bare RuAl(110), surface Ru atom (bonded to 6 Al and 4 Ru, and to O of the adsorbate; level with the adsorbate-free surface's top heavy atom; one of 2 alike) beside adsorbed atomic O, coverage 1.00 per nm² by RPBE ΔSCF on r2SCAN+rVV10 geometries (remark: its lab check passed, but had no case like this; its calibration, in a metal, may not carry over) → core-level Ru 3d5/2 binding energy (from the Fermi level, calibrated to one measured line) 279.05 eV
clean (0001) surface of ruthenium, surface Ru atom (bonded to H and 9 Ru; level with the adsorbate-free surface's top heavy atom; one of 3 alike) beside reacted HBr (split into Br (on Ru) and H (on Ru)), 0.99 nm⁻² coverage by PBEsol ΔSCF on r2SCAN+rVV10 geometries (remark: other products may be lower) → core-level Ru 3d5/2 binding energy (from the Fermi level, calibrated to one measured line) 279.70 eV, core-level Ru 3d5/2 binding-energy shift (relative to the substrate's own line) -0.29 eV